At the r2SCAN level, TaMo<sub>8</sub> in I4/mmm shows a G of 127 GPa and a Young's modulus of 328 GPa.